DFT-r2SCAN gives TiWN2 (space group P6_3/mmc) a net spin moment of 0.00 Bohr magnetons per atom. r2SCAN+rVV10 gives Ga2O(CN2)2 (space group P-3c1) a net spin moment of 0.00 Bohr magnetons per atom. DFT-r2SCAN gives Ba3RhNb4O15 (space group P4/mbm) (remark: the magnetic order is undecided) a net spin moment of 0.04 Bohr magnetons per atom. r2SCAN+rVV10 predicts that Mn2VTe5 (space group P-6m2) has a net spin moment of 0.78 Bohr magnetons per atom. r2SCAN+U+rVV10 gives Nb2VO7 (space group C2/c) (remark: the magnetic order is undecided) a net spin moment of 0.10 Bohr magnetons per atom. DFT-r2SCAN predicts that Y2Ge (space group I2_12_12_1) has a net spin moment of 0.03 Bohr magnetons per atom. DFT-r2SCAN gives RaMn2N2 (space group Pnma) a net spin moment of 0.00 Bohr magnetons per atom. DFT-r2SCAN predicts that Sr6Nb4O15 (space group C2/c) has a net spin moment of 0.00 Bohr magnetons per atom. r2SCAN+U+rVV10 gives BiCoGeO5 (space group C2/c) a net spin moment of 0.00 Bohr magnetons per atom. HSE06+D3 gives AlTiSe3 (space group P21/m) (remark: the magnetic order is undecided) a net spin moment of 0.20 Bohr magnetons per atom. DFT-r2SCAN gives Mn2Ni3Ga (space group Cmmm) a net spin moment of 1.59 Bohr magnetons per atom. DFT-r2SCAN predicts that KNiO2 (space group I-42d) has a net spin moment of 0.00 Bohr magnetons per atom.